Calculated properties

Calculations on Sr₂PdNiAs₄ (No. 38) with HSE06 yield a density of states within about 0.2 eV of the Fermi level of 0.296 states/eV per atom.
Calculations on a lanthanum dopant on a barium site (9-fold site) in Ba₃MnSb₂O₆ (No. 147) (on 1 of 9 sublattice sites) with BEEF-vdW yield a density of states within about 0.4 eV of the Fermi level of 0.182 states/eV per atom, a spin polarisation near the Fermi level of 15.29 %, a net spin moment of the cell of 14.02 μB and a largest spin moment on one atom of 4.298 μB.
Calculations on ordered Hf₀.₈Zr₀.₂Se₁.₆Te₀.₄ (No. 8) with HSE03 yield a computed smallest direct gap of 0.377 eV.
Calculations on LiBaBi (No. 129) with r2SCANh yield a computed widest gap near the Fermi level of 0.900 eV and a computed gap between filled and empty levels of 0.900 eV.
With rVV10, we obtain for a magnesium dopant on a bismuth site in HBiSe₂O₆ (No. 36) (on 1 of 4 sublattice sites) a net spin moment of the cell of 0.995 μB and a largest spin moment on one atom of 0.168 μB.
With HSE06, we obtain for the (100) Ruddlesden-Popper barium orthostannate surface (10.4-Å-thick slab) an electron affinity of 1.53 eV.
Calculations on VMnCoSi (No. 216) with PBEsol yield an elastic Debye temperature of 539.7 K.
Calculations on a neutral Al interstitial in Y2NiAl8 (P4/mmm) (33-atom cell, from the pure elements) with HSE06 (remark: doubtful: it includes the strain energy of another functional's geometry) yield a formation energy of 1.52 eV.
With OFR2, we obtain for Ti₃TaRu₂ (No. 123) a density of states within about 0.4 eV of the Fermi level of 0.649 states/eV per atom.
Calculations on the (010) KAuSe surface (No. 63) (8.1-Å-thick slab) with SevenNet-l3i5 (machine-learned potential) yield a surface energy of 0.13 J/m2.
With r2SCAN, we obtain for a neutral vacancy on the phosphorus sublattice in lithium manganese phosphate (LiMnPO₄) (No. 63) (28 atoms per supercell) (remark: not the ground state) a mean outward shift of the defect site's first shell of neighbours of 0.390 Å and a largest shift of a host atom of 1.548 Å.
Calculations on ordered Ba₂.₅Sr₀.₅TaN₃ (No. 38) with PBEsol yield a hole mass (harmonic mean over directions) of 1.227 m_e.
With PBEsol, we obtain for Mn substituting for Zn in Cd3ZnS3Te (Cm) (1 in 4) a net spin moment of the cell of 5 μB and a largest spin moment on one atom of 4.147 μB.
Calculations on Mg₂BiN (No. 166) with r2SCAN yield a formation energy of -0.65 eV/atom.
Calculations on Ni₅AgAu₂In₁₆ (No. 23) with SG4 (remark: doubtful: it includes the strain energy of another functional's geometry) yield an energy of mixing from Ag3AuIn8 and Ni3AuIn8 in the Ibam structure of 4.555 meV/atom.
Calculations on the (110) Hf₂MnRh surface (No. 225) (11.2-Å-thick slab) with HSE06 yield a net magnetic moment of 0.31 μB/atom.
Calculations on neutral interstitial thallium in TlCrOsO₆ (No. 149) (27-atom supercell, referenced to the pure elements) with PBEsol yield a formation energy of 0.10 eV.
With r2SCAN, we obtain for the (100) LaPd₂SbP surface (No. 129) (4.5-Å-thick slab) a mean distance to the nearest neighbour of 2.641 Å, a distance between the film's outermost nuclei of 2.845 Å and a shortest distance between two atoms of 2.465 Å.
Calculations on Re substituting for Ir in NbIr (P4/mmm) (1 in 16) with r2SCAN-L (remark: doubtful: it includes the strain energy of another functional's geometry) yield a substitution energy of 1.54 eV.
Calculations on a (001)-cut slab of ordered Mg₀.₂Cd₀.₈O (≈9 Å thick, Cd → Ca substitution at the outermost Cd sites) with r2SCAN yield an electron affinity of 1.94 eV.
With r2SCAN+rVV10, we obtain for the (110) CoNi₃Cu₂ surface (No. 99) (7.0-Å-thick slab) (remark: doubtful: it includes the strain energy of another functional's geometry) a surface energy of 2.55 J/m2.
With MACE-MPA-0 (machine-learned potential), we obtain for Pb₂SnSSe₂ (No. 164) a lowest optical phonon at the zone centre (negative if imaginary) of 36.15 cm⁻¹.
With HSE06, we obtain for the (110) rutile-type ruthenium dioxide surface (15.8-Å-thick slab) a density of states within about 0.2 eV of the Fermi level of 0.373 states/eV per atom.
With r2SCAN, we obtain for Ba₃Pd₂Cu₂ (No. 12) a computed band gap of 0.00 eV.
Calculations on the (110) Ru₂CoNi₂Al₅ surface (No. 123) (6.2-Å-thick slab) with HSE06 yield a work function of 4.88 eV.
Calculations on the (100) YCuBC surface (No. 129) (7.1-Å-thick slab) with HSE06 yield a density of states within about 0.2 eV of the Fermi level of 0.293 states/eV per atom.
With EV93, we obtain for ScHfAs (P4/nmm) a computed band gap of 0.00 eV.
Calculations on Zr4Ti2BSb2 (Amm2) with PBEsol yield a volume of 18.8 Å³/atom.
Calculations on a neutral zinc antisite on the cadmium site (site 2 of 2) in ordered Mg₀.₂₅Cd₀.₅Zn₀.₂₅S (No. 82) (32-atom supercell, referenced to the pure elements) with r2SCAN+D4 (remark: doubtful: it includes the strain energy of another functional's geometry) yield a formation energy of -0.15 eV.
Calculations on the (110) surface of Sc5Ag4In (P4/mmm) (4.8 Å film) with r2SCAN yield a work function of 3.70 eV.
Calculations on K2Na2OBr2 (I4/mmm) with LDA (remark: doubtful: the cell and its end members may not have kept one structure) yield an energy of mixing from K4OBr2 and Na4OBr2 in the I4/mmm structure of 70.01 meV/atom.
With HSE03, we obtain for the (010) YScFe₂CGe₂ surface (No. 8) (5.8-Å-thick slab) a net magnetic moment of 0.60 μB/atom.